## orthorhombic Nb3Ni3Rh2 (space group Pmmm)
DFT (r2SCAN) results
real dielectric function ε_1(633 nm): -1.6
imaginary permittivity ε″ at 633 nm: 37

## orthorhombic Co2Sn2Zr (space group Pmmn)
DFT (r2SCAN) results
cell volume per atom: 17.7 Å³/atom

## orthorhombic Nb5Rh6Sn (space group Cmmm)
DFT (r2SCAN) results
cell volume per atom: 15.8 Å³/atom

## hexagonal Fe3RuZr2 (space group P63/mmc)
DFT (r2SCAN) results
R(450 nm): 57 %
R(550 nm): 58 %
R(633 nm): 61 %
R(650 nm): 61 %

## monoclinic Ni2Pt3Ru4 (space group C2/m)
DFT (r2SCAN) results
Fermi-level DOS projected onto Ni 3d orbitals (per eV per Ni atom): 0.96
Fermi-level DOS projected onto Ru 4d orbitals (per eV per Ru atom): 0.95
Fermi-level DOS projected onto Pt 5d orbitals (per eV per Pt atom): 0.51

## cubic As4CaLa3 (space group Pm-3m)
r2SCAN+rVV10 results
minimum Ca–As interatomic distance: 3.07 Å
minimum La–As interatomic distance: 3.07 Å

## monoclinic F7Fe4O (space group Cm)
r2SCAN+U results
theoretical smallest direct band-gap energy E_g,dir: 1.55 eV

## LaNiAgSi2 (space group P4/nmm)
DFT (r2SCAN) results
ρλ along the worst axis: 39.9 ×10⁻¹⁶ Ω m²

## hexagonal C3GaTa4 (space group P63/mmc)
DFT (r2SCAN) results
elastic stiffness constant C11: 467 GPa
elastic stiffness constant C12: 160 GPa
elastic stiffness constant C13: 162 GPa
elastic stiffness constant C33: 391 GPa
elastic stiffness constant C44: 183 GPa

## triclinic C22H16Cd2N6O8 (space group P-1)
r2SCAN+rVV10 results
hydrostatic pressure coefficient of the energy gap: -107 meV/GPa
theoretical dE_g/d ln V: 1.78 eV
bulk modulus B: 16.6 GPa

## monoclinic Mo2Pd3Pt4 (space group C2/m)
DFT (r2SCAN) results
wavelength of the reflectance dip: 700 nm
reflectance at the dip: 63 %

## tetragonal Rh2Sc3Sn (space group P4/mmm)
DFT (r2SCAN) results
bare plasma frequency ω_pl: 3.51 eV
root-mean-square Fermi velocity: 4.85 ×10⁵ m/s
bulk resistivity × electron mean free path: 21.2 ×10⁻¹⁶ Ω m²
min. plasma freq.: 3.31 eV
maximum Drude plasma frequency: 3.87 eV
ρλ along the most favorable axis: 18.6 ×10⁻¹⁶ Ω m²